Calculated properties

r²SCAN+rVV10 run on a 4-atom Nb cluster on Ag(111), lowest form found, unreacted with the surface (remark: this method missed its lab check) finished: energy gain per atom on clustering of isolated adatoms (positive if clustering is favorable) = 2.12 eV, energy to remove one atom from the cluster as an isolated adatom = 3.04 eV, E_f/atom, referenced to the bulk metal = 2.08 eV, mean adsorption energy per atom relative to free atoms (positive = exothermic) = 4.68 eV, fragmentation energy into adsorbed clusters of 2 and 2 atoms = 2.75 eV
HSE06 run on anatase TiO2, substitutional manganese impurity at the titanium site (Mn_{Ti}), M_tot = 4 μ_B at q = -1, M_tot = 5 μ_B at q = -2 (remark: such values missed their lab check) finished: E_rel (q = -1, from the q = -2 geometry) = 1.25 eV, S_HR in charge state -1, from the geometry of charge state -2 = 23, effective harmonic phonon energy of the q = -1 potential energy curve in the -1/-2 configuration coordinate diagram = 50 meV, effective harmonic phonon energy of the q = -2 potential energy curve in the -1/-2 configuration coordinate diagram = 36 meV